Task: estimate the r2SCAN + Boltzmann transport result for ScPtGa (Pnma) (remark: this method missed its lab check).
Answer: electron mean free path at 295 K, as ρλ over the phonon-limited resistivity (along a) 4.28 nm, electron mean free path at 295 K, as ρλ over the phonon-limited resistivity (along b) 5.07 nm, electron mean free path at 295 K, as ρλ over the phonon-limited resistivity (along c) 5.57 nm, current-weighted electron mean free path at 295 K (along a) 4.94 nm, current-weighted electron mean free path at 295 K (along b) 5.55 nm and current-weighted electron mean free path at 295 K (along c) 6.43 nm